Computed values

HSE predicts that AlPb2AgLa (I-4m2) (remark: doubtful: it includes the strain energy of another functional's geometry) has a heat of formation of -0.2 eV per atom.
GGA-PBEsol gives InPd2Zn (Fm-3m) a heat of formation of -0.5 eV per atom.
r²SCAN predicts that Fe14MnSi (Cmmm) (remark: doubtful: it includes the strain energy of another functional's geometry) has a heat of formation of 0.0 eV per atom.
HSE predicts that Cu2CaCs2S4 (C2/m) has a heat of formation of -1.0 eV per atom.
PBEsol+D3(BJ) predicts that As2SO2 (P1) (ordered, space group P1, 44% unlike pairs) (remark: doubtful: it includes the strain energy of another functional's geometry) has a heat of formation of -0.7 eV per atom.
r²SCAN predicts that Al2In2NAs3 (Cmmm) has a heat of formation of 0.1 eV per atom.
r²SCAN gives Al4CoLa (Cmcm) a heat of formation of -0.5 eV per atom.
r²SCAN predicts that HfZr4N5 (I4/mmm) has a heat of formation of -2.0 eV per atom.
HSE predicts that Ti2CoAu (P4/mmm) (remark: doubtful: it includes the strain energy of another functional's geometry) has a heat of formation of -0.4 eV per atom.
GGA-PBEsol gives SnAgAu4 (C2/m) a heat of formation of -0.1 eV per atom.
PET-MAD-S 1.6 (machine-learned potential) gives TaW2Se4Te2 (P3m1) (remark: doubtful: it includes the strain energy of another functional's geometry) a heat of formation of -0.5 eV per atom.
r²SCAN gives Pb11SnCu2Ni6 (Pm) a heat of formation of 0.1 eV per atom.
r2SCAN+rVV10 predicts that La3Te4 (R-3m) has a heat of formation of -1.7 eV per atom.
r²SCAN gives TaAg2LiSe4 (C2) a heat of formation of -0.5 eV per atom.
HSE gives BiNaCs2 (P63/mmc) a heat of formation of -0.4 eV per atom.
HSE gives Ca2ZrSnO6 (Pmm2) (remark: doubtful: it includes the strain energy of another functional's geometry) a heat of formation of -2.7 eV per atom.
Experiment gives MoOF4 (P21/c) a formation enthalpy of -1377 kJ/mol. BEEF-vdW gives MoOF4 (C2/c) a heat of formation of -2.5 eV per atom.
SevenNet-0 (machine-learned potential) gives ZnCo2Y (Pmma) a heat of formation of -0.3 eV per atom.
MACE-MPA-0 (machine-learned potential) predicts that Cu3PO4 (P-43m) has a heat of formation of -1.2 eV per atom.
BEEF-vdW gives Pd2CuGe (Fm-3m) a heat of formation of -0.3 eV per atom.
HSE predicts that In4N3P (Cm) (remark: doubtful: it includes the strain energy of another functional's geometry) has a heat of formation of 0.1 eV per atom.
AM05 gives LuK3H2F4 (C2/m) (remark: doubtful: it includes the strain energy of another functional's geometry) a heat of formation of -2.3 eV per atom.
r²SCAN predicts that ScGa3Al3N7 (Cm) has a heat of formation of -1.2 eV per atom.
GGA-PBEsol predicts that W3Zr5 (P4/mmm) has a heat of formation of 0.2 eV per atom.
rev-vdW-DF2 predicts that SnGeSeTe3 (Cmc21) has a heat of formation of -0.1 eV per atom.
SevenNet-l3i5 (machine-learned potential) gives Nb3Cr2 (I4/mmm) a heat of formation of 0.1 eV per atom.
GGA-PBEsol gives PbCs2ClI3 (Immm) a heat of formation of -1.4 eV per atom.
PET-OMat-S (machine-learned potential) gives Zn2Ca3Sr3 (Pmm2) a heat of formation of -0.1 eV per atom.
HSE predicts that InSbP2O8 (C2/m) has a heat of formation of -1.9 eV per atom.
MACE-MPA-0 (machine-learned potential) predicts that Ti5B6 (Cmmm) has a heat of formation of -0.9 eV per atom.
rMS-RPBEl predicts that Pt8La2P (Amm2) (remark: doubtful: it includes the strain energy of another functional's geometry) has a heat of formation of -0.9 eV per atom.
MACE-MPA-0 (machine-learned potential) predicts that scheelite NbLaO4 has a heat of formation of -3.3 eV per atom.